crystal, system, theory, remark, result
Si-terminated tetragonal WSi2(112) surface with one Si atom at 0.5 Å depth replaced by Br, optimized geometry has Br off its nominal site, RPBE on rescaled rev-vdW-DF2 geometries, the same calculation in rev-vdW-DF2 missed its lab check on pure metals, "energy to replace one silicon atom with bromine, referred to gaseous HBr less half a molecule of H2 and to solid silicon -0.09 eV; E_segr from a like site at 4.4 Å depth to this site (negative if exothermic) -4.78 eV"
amorphous In-Zn mixed oxide with a molar In-to-Zn ratio of 1:3, "In atom (neighbours O at 2.12, 2.12, 2.16, 2.25, 2.36 and 2.41 Å; nearest metal In at 3.33 Å; 2.87 Å from the defect) at interstitial H (charge 0; as H on metal; nearest metals Zn at 1.7 Å, Zn at 1.8 Å, Zn at 2.8 Å, Zn at 2.9 Å and In at 2.9 Å)", LAK on r²SCAN geometries, a learned potential made the glass; the structure isn't a minimum in HSE06; the isotropic part lacks core polarization; this form is never the stable one in HSE06, ¹¹⁵In isotropic hyperfine coupling constant -35.2 MHz; ¹¹⁵In hyperfine coupling tensor principal component (smallest in magnitude) -34.0 MHz; middle eigenvalue of the In-115 hyperfine matrix (ordered by magnitude) -35.2 MHz; largest-magnitude eigenvalue of the In-115 hyperfine matrix -36.5 MHz
"bare CoSi2(111), ending in a Si-Co-Si trilayer", "O atom (bonded to C; one of 4 alike) of intact adsorbed W(CO)6, coverage 0.91 per nm²", r²SCAN+rVV10, "partly dissociated, with a bond stretched by over 18%; at best metastable, as a reacted form is lower", r(O-C) 1.15 Å; vertical offset Δz from the highest non-H atom of the pre-adsorption surface 3.0 Å
gas-phase dissociative ionization e⁻ + AlMe2(hfac) → AlMe(hfac)⁺ + CH3 + 2 e⁻, hfac: hexafluoroacetylacetonato, PBE0-D3(BJ)//ωB97X-D3(BJ), not checked against measurements, thermochemical reaction threshold ΔE(0 K) 9.50 eV
CH2CHC(O)CHCHCHC/Ni(111) adsorption system, -, RPBE//rev-vdW-DF2, "the same calculation in rev-vdW-DF2 missed its lab check; close to its periodic image, so may depend on the cell's size", "formation energy relative to CH4(g), H2O(g) and H2(g) 10.25 eV"
amorphous HfO2 with a surface OH density of 6.7 nm⁻², "O atom (bonded to H and C, and to Hf of the surface) of intact adsorbed EtOH, adsorbate coverage of 0.84 per nm²", r²SCAN ΔSCF on r²SCAN+rVV10 geometries, "not checked against measurements; one small patch, and a learned potential made the glass", core-level O 1s binding-energy shift (relative to O bonded to H and C in gaseous EtOH) -0.71 eV; initial-state part of the O 1s shift (relative to O bonded to H and C in gaseous EtOH) 1.14 eV; final-state (screening) part of the O 1s shift (relative to O bonded to H and C in gaseous EtOH) -1.85 eV
OH-terminated amorphous SiO2 (4.1 OH nm⁻²), "bis(ethylcyclopentadienyl)ruthenium adsorbed on a full inhibitor layer of HCOOH (bound by HCOOH + OH* → CHO2* + H2O; 4.1 per nm²), less one molecule per cell,, slab cell with a surface area of 1.45 nm²", r²SCAN+rVV10, one patch of a glass that a learned potential made; the slab has a lower form, "d(H_mol···O_inh), shortest 2.23 Å; z(Ru, precursor) − z(top heavy atom, undisturbed layer) 0.8 Å; total Bader charge of the adsorbed molecule 0.04 e"
intermediate in the aqueous cleavage of the Si-H bond of SiH(SiH3)2-H (a cluster model of silicon) by HO2⁻ (keeping its O-O bond), "3 further explicit waters, etchant at 1 mol/L, associative path; at this point: adduct", B3LYP-D4/C-PCM, -, silicon–hydrogen separation along the bond to the leaving group 1.499 Å; internuclear separation R(Si–O) of the new bond 1.984 Å; angle θ between the newly formed bond and the bond to the leaving group (LG) 86 °